First-principles data

Compound  Symmetry  Case  Method  Result
K2PbO2  P-1, triclinic  -  AMSET (r2SCAN's bands fitted to HSE06's, with spin-orbit coupling)  p-type carrier mobility at room temperature computed with AMSET 2 cm2/V·s; p-type PF_max (AMSET, 300 K) 4.7 μW/(cm K²); AMSET-predicted Seebeck coefficient α at n_h = 10¹⁹ cm⁻³ and T = 300 K 426 μV/K; p-type conductivity at p = 10¹⁹ cm⁻³ and 300 K (AMSET) 3 S/cm; p-type zT_max at room temperature for an assumed κ_lat 0.13; AMSET hole mobility along the second-best axis at room temperature 1 cm2/V·s
MgS2  Pa-3, cubic  temperature: 300, carriers: holes, doping: 19  AMSET in r2SCAN with spin-orbit coupling  p-type carrier mobility at room temperature computed with AMSET 23 cm2/V·s; AMSET-predicted Seebeck coefficient α at n_h = 10¹⁹ cm⁻³ and T = 300 K 444 μV/K; p-type PF_max (AMSET, 300 K) 42.8 μW/(cm K²)
LiRhSeS  P3m1  temperature: 300, bands: hse06, carriers: holes, doping: 19  AMSET without the carriers' screening of phonons (r2SCAN's bands fitted to HSE06's, without spin-orbit coupling)  p-type carrier mobility at room temperature computed with AMSET 45 cm2/V·s; AMSET hole mobility along the second-best axis at room temperature 51 cm2/V·s; relative contribution of polar optical phonons to hole scattering in the pure crystal at room temperature 82 %; polar optical phonon scattering rate of holes in the pure crystal at room temperature 31.7 per ps; hole drift mobility μ computed using AMSET at a carrier density of 10¹⁹ cm⁻³ and 300 K 27 cm2/V·s; p-type conductivity at p = 10¹⁹ cm⁻³ and 300 K (AMSET) 44 S/cm
KNbN2  Pna21  -  AMSET (r2SCAN's bands fitted to HSE06's, with spin-orbit coupling)  p-type carrier mobility at room temperature computed with AMSET 44 cm2/V·s; p-type PF_max (AMSET, 300 K) 4.5 μW/(cm K²); AMSET-predicted Seebeck coefficient α at n_h = 10¹⁹ cm⁻³ and T = 300 K 258 μV/K; p-type conductivity at p = 10¹⁹ cm⁻³ and 300 K (AMSET) 48 S/cm; p-type zT_max at room temperature for an assumed κ_lat 0.12; AMSET hole mobility along the second-best axis at room temperature 35 cm2/V·s
HfZrN2I2  Pmm2, orthorhombic  temperature: 300, carriers: holes, doping: 19  AMSET in r2SCAN with spin-orbit coupling  p-type carrier mobility at room temperature computed with AMSET 85 cm2/V·s; AMSET-predicted Seebeck coefficient α at n_h = 10¹⁹ cm⁻³ and T = 300 K 209 μV/K; p-type PF_max (AMSET, 300 K) 5.9 μW/(cm K²)
SrPb3Ti4O12  I4mm, tetragonal  temperature: 300, bands: hse06, carriers: holes, doping: 19  AMSET (r2SCAN's bands fitted to HSE06's, with spin-orbit coupling)  p-type carrier mobility at room temperature computed with AMSET 34 cm2/V·s; AMSET hole mobility along the second-best axis at room temperature 41 cm2/V·s; relative contribution of polar optical phonons to hole scattering in the pure crystal at room temperature 56 %; polar optical phonon scattering rate of holes in the pure crystal at room temperature 47.2 per ps; hole drift mobility μ computed using AMSET at a carrier density of 10¹⁹ cm⁻³ and 300 K 54 cm2/V·s; p-type conductivity at p = 10¹⁹ cm⁻³ and 300 K (AMSET) 86 S/cm
LiBiS2  R-3m  temperature: 300, bands: hse06, carriers: holes, doping: 19  AMSET without the carriers' screening of phonons (r2SCAN's bands fitted to HSE06's, with spin-orbit coupling)  p-type carrier mobility at room temperature computed with AMSET 16 cm2/V·s; AMSET hole mobility along the second-best axis at room temperature 9 cm2/V·s; relative contribution of polar optical phonons to hole scattering in the pure crystal at room temperature 95 %; polar optical phonon scattering rate of holes in the pure crystal at room temperature 115.9 per ps; hole drift mobility μ computed using AMSET at a carrier density of 10¹⁹ cm⁻³ and 300 K 14 cm2/V·s; p-type conductivity at p = 10¹⁹ cm⁻³ and 300 K (AMSET) 23 S/cm
rhombohedral CsGeCl3  -  temperature: 300, carriers: holes, doping: 18  AMSET in r2SCAN with spin-orbit coupling  p-type carrier mobility at room temperature computed with AMSET 35 cm2/V·s; Seebeck coefficient at room temperature and a hole concentration of 10¹⁸ cm⁻³ (AMSET) 298 μV/K
CaO  P6_3/mmc, hexagonal  temperature: 300, bands: hse06, carriers: holes, doping: 19  AMSET (r2SCAN's bands fitted to HSE06's, with spin-orbit coupling)  p-type carrier mobility at room temperature computed with AMSET 16 cm2/V·s; AMSET hole mobility along the second-best axis at room temperature 11 cm2/V·s; relative contribution of polar optical phonons to hole scattering in the pure crystal at room temperature 98 %; polar optical phonon scattering rate of holes in the pure crystal at room temperature 81.8 per ps; hole drift mobility μ computed using AMSET at a carrier density of 10¹⁹ cm⁻³ and 300 K 18 cm2/V·s; p-type conductivity at p = 10¹⁹ cm⁻³ and 300 K (AMSET) 29 S/cm
Cu3TaPdTe4  P-43m  temperature: 300, bands: hse06, carriers: holes, doping: 19  AMSET (r2SCAN's bands fitted to HSE06's, with spin-orbit coupling)  p-type carrier mobility at room temperature computed with AMSET 248 cm2/V·s; AMSET hole mobility along the second-best axis at room temperature 248 cm2/V·s; relative contribution of polar optical phonons to hole scattering in the pure crystal at room temperature 94 %; polar optical phonon scattering rate of holes in the pure crystal at room temperature 9.1 per ps; hole drift mobility μ computed using AMSET at a carrier density of 10¹⁹ cm⁻³ and 300 K 163 cm2/V·s; p-type conductivity at p = 10¹⁹ cm⁻³ and 300 K (AMSET) 261 S/cm
BeICl  Cmmm, orthorhombic  temperature: 300, bands: hse06, carriers: holes, doping: 19  AMSET (r2SCAN's bands fitted to HSE06's, with spin-orbit coupling)  p-type carrier mobility at room temperature computed with AMSET 23 cm2/V·s; AMSET hole mobility along the second-best axis at room temperature 19 cm2/V·s; relative contribution of polar optical phonons to hole scattering in the pure crystal at room temperature 60 %; polar optical phonon scattering rate of holes in the pure crystal at room temperature 32.8 per ps; hole drift mobility μ computed using AMSET at a carrier density of 10¹⁹ cm⁻³ and 300 K 8 cm2/V·s; p-type conductivity at p = 10¹⁹ cm⁻³ and 300 K (AMSET) 13 S/cm